{"compound": "tetragonal BeCdSe2", "space_group": "No. 122", "method": "PET-OMAD-S (machine-learned potential)", "bulk elastic modulus [GPa]": 62}
{"compound": "cubic CuH3Ni", "space_group": "No. 221", "method": "PBEsol", "bulk elastic modulus [GPa]": 150}
{"compound": "tetragonal IrTaTi2", "space_group": "No. 131", "method": "PET-MAD-S 1.6 (machine-learned potential)", "bulk elastic modulus [GPa]": 170}
{"compound": "tetragonal La2O5Te2Zr2", "space_group": "No. 139", "method": "MACE-MPA-0+D3(BJ) (machine-learned potential)", "remark": "doubtful: it relaxed to a cell whose proportions differ from the given one's by over 8%", "bulk elastic modulus [GPa]": 100}
{"compound": "Zr6PtAg", "space_group": "Pm-3", "method": "EAM (force field)", "bulk elastic modulus [GPa]": 103}
{"compound": "ZrPtPb", "space_group": "F-43m", "method": "PET-OMAD-S (machine-learned potential)", "bulk elastic modulus [GPa]": 130}
{"compound": "LiLaSTe", "space_group": "P3m1", "method": "HISS", "bulk elastic modulus [GPa]": 38}
{"compound": "SnGe4C", "space_group": "P3m1", "method": "PET-OMAD-S (machine-learned potential)", "bulk elastic modulus [GPa]": 69}
{"compound": "B19 MoPt", "method": "PET-OMAD-S (machine-learned potential)", "bulk elastic modulus [GPa]": 288}
{"compound": "orthorhombic Al5Mo3", "space_group": "No. 65", "method": "PBEsol", "bulk elastic modulus [GPa]": 166}
{"compound": "hexagonal LaPPt", "space_group": "No. 187", "method": "PET-OMAD-S (machine-learned potential)", "bulk elastic modulus [GPa]": 125}
{"compound": "monoclinic Br2O2Pb2Zn", "space_group": "No. 12", "method": "BEEF-vdW", "bulk elastic modulus [GPa]": 26}
{"compound": "SrH4O2BrCl", "space_group": "Cm", "method": "r2SCAN", "bulk elastic modulus [GPa]": 14}
{"compound": "triclinic AlSe3TeTlZn", "space_group": "No. 1", "method": "PET-OMAD-S (machine-learned potential)", "bulk elastic modulus [GPa]": 34}
{"compound": "Al2GaPO7", "space_group": "Cm", "method": "BEEF-vdW", "bulk elastic modulus [GPa]": 161}
{"compound": "orthorhombic ordered Hf1.5Ti0.5Ge", "space_group": "No. 42", "method": "PET-OMat-S (machine-learned potential)", "bulk elastic modulus [GPa]": 131}